Simulation summary

At the B2GP-PLYP-D3(BJ)//ωB97X-D3(BJ) level, the gas-phase dissociative electron attachment e⁻ + AsH(OMe) → As(OMe)⁻ + H (remark: not checked against measurements) shows a thermochemical threshold energy at 0 K of 1.96 eV.
According to HSE06, an O vacancy with added H near the interface of nitrided SiO2 on the polar faces of 4H-SiC (0.9 Å into the amorphous SiO2 from interface 1, the Si face, (0001), of 4H-SiC against nitrided SiO2) (remark: one site in one model; shallow levels aren't counted; probably a metastable form) has a stable charge with the Fermi level at the VBM of 4H-SiC of 3 e and a stable charge with the Fermi level at the CBM of 4H-SiC of -1 e.
At the r²SCAN+rVV10 level, the fluorinated (0001) surface of wurtzite ZnO (5.6 bridging fluorine atoms per nm²) after exchanging 2.8 oxygen atoms per nm² for 2 fluorine atoms apiece (1.08 nm² cell) (remark: a rebuilt layer, which a real surface needn't reach; from a provisional projection; the polar slab has an unscreened field) shows a mean ICOHP of the intact back bonds to F, O before the modification (surface Zn bonded to 1 F of the added atoms) of -1.85 eV and a mean ICOHP of the intact back bonds to F, O after the modification (surface Zn bonded to 1 F of the added atoms) of -1.85 eV.
According to HSE06 on r²SCAN geometries, an In atom (with a share of the trapped electrons; neighbours O at 2.13, 2.18, 2.25 and 2.30 Å; nearest metal In at 2.84 Å; 4.41 Å from the defect) at interstitial H (charge -1; as a hydroxyl; nearest metals In at 2.4 Å, In at 2.5 Å, In at 2.8 Å, In at 2.9 Å and In at 2.9 Å) in amorphous oxide with a metal composition of In:Ga:Zn = 4:1:1 (remark: such values missed their lab check, which had only other elements; a learned potential made the glass; it may ionize in a larger cell; metals trap two of the electrons, and in HSE06 such forms are almost never as stable as charge +1; includes a lasting rearrangement of the glass) has a quadrupole coupling C_Q of ¹¹⁵In of 291 MHz and a field-gradient asymmetry η of 0.60.
According to B3LYP-D4/C-PCM, the transition state in the aqueous cleavage of the Si-H bond of Si(SiH3)3-H (a cluster model of silicon) by acid hydrolysis with H3O⁺ (3 further explicit waters, etchant at 1 mol/L, direct path with no adduct; at this point: Si-O forms, Si-H breaks and 3 H transfers) has a Si-H distance (bond to the leaving group) of 1.777 Å, a magnitude of the imaginary frequency of 559 cm-1, a Si-O distance (forming bond) of 2.012 Å and an angle between the forming bond and the bond to the leaving group of 175 degrees.
According to r²SCAN+rVV10, one Cd atom on defect-free freestanding single-layer 1T-PtSe2 (remark: this method missed its lab check; may not be converged) has a binding energy (at its deepest site, against the free atom, positive if bound) of 0.29 eV, an energy relative to the free atom (at the transition state for passing through) of 1.82 eV, an energy relative to bulk Cd (at its deepest site) of 1.04 eV and an energy relative to bulk Cd (at the transition state for passing through) of 3.15 eV.
According to HISS, an O vacancy with added N near the interface of amorphous Al2O3 on amorphous InGaZnO4 (2.4 Å into the amorphous InGaZnO4 from interface 1) (remark: one site in one model; not checked against measurements) has a binding energy (positive if bound) relative to a free N atom (charge 0 before and after) of 4.10 eV and a binding energy (positive if bound) relative to a free N atom (Fermi level at the CBM of amorphous InGaZnO4) of 5.32 eV.
At the PBE0-D3(BJ)//ωB97X-D3(BJ) level, the gas-phase ion-pair formation e⁻ + Ni(CO)3(thf) → Ni(CO)3⁻ + THF⁺ + e⁻ (thf: tetrahydrofuran) (remark: not checked against measurements) shows a thermochemical threshold energy at 0 K of 8.23 eV.
At the B3LYP-D4/C-PCM with 12 explicit outer waters level, aqueous [Ru(OH)3(H2O)3] (octahedral, doublet) shows a mean bond length from Ru to hydroxide of 2.014 Å, a mean bond length from Ru to water of 2.133 Å, a mean number of hydrogen bonds donated to the outer waters of 8 and a mean number of hydrogen bonds accepted from the outer waters of 5.7.
At the PBE0-D3(BJ)//ωB97X-D3(BJ) level, dissociative electron attachment to gas-phase AlFCl2 yielding AlCl2⁻ + F (remark: not checked against measurements) shows a thermochemical threshold energy at 0 K of 4.09 eV.
According to r²SCAN ΔSCF on r²SCAN+rVV10 geometries, an Al atom (bonded to 3 C, and to Si and Co of the surface) of intact adsorbed AlEt3 on clean Si-Co-Si trilayer-terminated CoSi2(111) (coverage 0.91 per nm²) (remark: not checked against measurements; at best metastable, as a reacted form is lower) has a core-level Al 2p3/2 binding-energy shift (relative to Al bonded to 3 C in gaseous AlEt3, after adding the adsorbate-free surface's work function) of -1.14 eV, an initial-state part of the Al 2p3/2 shift (relative to Al bonded to 3 C in gaseous AlEt3, after adding the adsorbate-free surface's work function) of 1.45 eV and a final-state (screening) part of the Al 2p3/2 shift (relative to Al bonded to 3 C in gaseous AlEt3, after adding the adsorbate-free surface's work function) of -2.59 eV.
At the r²SCAN+rVV10 level, SiHMe3 adsorbed on hydroxylated α-Al2O3(0001), with 15.3 bridging OH per nm² (coverage 0.73 per nm², intact) (remark: not checked against measurements) shows an adsorption energy (negative if bound) of -0.43 eV.
At the PBEsol level, the Σ59 (553)[1-10] symmetric tilt grain boundary in rock-salt HfN (remark: not checked against measurements; a lower structure may exist; the cut leaves faces that lie above the crystal's plain ones; may depend on the cell's size) shows a work of separation of 3.92 J/m².
At the r²SCAN+rVV10 level, the removal of one surface atom as AlF3(g) on AlN(10-10), with one F on each top Al and one H on each top N, after replacing 1.1 N per nm² by 3 F each (0.93 nm² cell) (remark: not checked against measurements; a rebuilt layer, which a real surface needn't reach; an upper bound) shows a removal energy (at the easiest site found, with any ligands taken from the surface) of 1.89 eV.
At the r2SCAN level, an O atom (bonded to 4 Zn; 3.38 Å from the defect) at an O vacancy (charge 0; the missing O was bonded to 1 In and 3 Zn; nearest metals In at 1.3 Å, Zn at 1.7 Å, Zn at 2.4 Å, Zn at 2.6 Å and Zn at 3.5 Å) in amorphous oxide of In and Zn in the atomic ratio 1:2 (remark: not checked against measurements; a learned potential made the glass; with the core hole its sign may differ) shows an initial-state O 1s binding-energy shift (relative to its element's mean in the defect-free film) of -0.14 eV and an initial-state O 1s binding-energy shift (relative to the same atom without the defect) of 0.02 eV.
At the B2GP-PLYP-D3(BJ)//ωB97X-D3(BJ) level, the gas-phase electron-impact dissociative ionization AlBrI + e⁻ → I⁺ + AlBr + 2e⁻ (remark: not checked against measurements) shows a thermochemical threshold energy at 0 K of 11.91 eV.
According to r²SCAN+rVV10, a free-standing (110) slab of polar orthorhombic (Pca21) Hf0.5Zr0.5O2 with 8 cation layers (polar axis c, Hf and Zr in alternate planes, at +1.5% biaxial strain, bare) (remark: not checked against measurements) has a mean bond length of O bound to 2 cations (at the surface) of 2.00 Å, a mean Bader charge of O bound to 2 cations (at the surface) of -1.25 e, a mean bond length of O bound to 3 cations (at the surface) of 2.12 Å and a mean Bader charge of O bound to 3 cations (at the surface) of -1.32 e.
According to r²SCAN+rVV10, Ce-substituted ZrO2 (monoclinic, P21/c) with a Ce cation fraction of 6.25% (clamped to the polar phase's (001) plane at -3% biaxial strain, in its own lowest orientation, one quasi-random Zr30Ce2O64 cell) (remark: the monoclinic phase is strongly distorted) has a monoclinic angle of 98.3 degrees, a volume per cation site of 34.35 Å³ and a mean in-plane stress (positive if tensile) of -11.8 GPa.
According to r²SCAN+rVV10, one CH4 molecule in densified SiO2 glass (remark: not checked against measurements; the glass is a bond-switching model) has a barrier to permeation (highest point of the easiest path through the glass, relative to the free gas, median over 5 cells) of 2.59 eV, a barrier to permeation with zero-point energy (highest point of the easiest path through the glass, relative to the free gas, median over 5 cells) of 2.79 eV, a barrier to diffusion (highest point of the easiest path through the glass, relative to the lowest site, median over 5 cells) of 2.64 eV and a barrier to diffusion with zero-point energy (highest point of the easiest path through the glass, relative to the lowest site, median over 5 cells) of 2.74 eV.
At the ωB97M-V//ωB97X-D3(BJ) level, the gas-phase electron–FeCl(CO) collision process yielding the Fe(CO)⁺ fragment ion, a neutral Cl atom and 2 free electrons (remark: not checked against measurements) shows a thermochemical threshold energy at 0 K of 11.28 eV.
At the rev-vdW-DF2 level, CoH(PF3)3(a) → CoH(PF3)2(a) + PF3(a), CoAl(110), Al/Co termination (remark: a lower path, on which other bonds change too, may exist; a reactant or product has no intact minimum) shows a Co-P distance in the transition state (breaking bond) of 3.15 Å, a magnitude of the transition state's imaginary frequency (rigid slab) of 106 cm-1 and a net Bader charge on the adsorbate in the transition state of -0.93 e.
According to B2GP-PLYP-D3(BJ)//ωB97X-D3(BJ), the gas-phase dissociative electron attachment e⁻ + SnEt4 → SnEt3 + C2H5⁻ (remark: not checked against measurements) has a thermochemical threshold energy at 0 K of 3.07 eV.
At the ωB97M-V//ωB97X-D3(BJ) level, the gas-phase dissociative ionization e⁻ + ZnEt(NHMe) → ZnEt⁺ + NHMe + 2 e⁻ (remark: not checked against measurements) shows a thermochemical threshold energy at 0 K of 10.16 eV.
According to transition-state theory on ωB97M-V//r²SCAN+rVV10, (benzene)(1,3-cyclohexadiene)ruthenium adsorbed on amorphous HfO2 with 6.7 OH per nm² (1.19 nm² cell) (remark: not checked against measurements; one patch of a glass that a learned potential made) has a Arrhenius activation energy of molecular desorption (250 °C) of 1.28 eV, a log10 of the rate constant of molecular desorption in s⁻¹ (150 °C) of 2.4, a log10 of the rate constant of molecular desorption in s⁻¹ (250 °C) of 5.3, a log10 of the rate constant of molecular desorption in s⁻¹ (350 °C) of 7.3 and a log10 of the rate constant of molecular desorption in s⁻¹ (450 °C) of 8.7.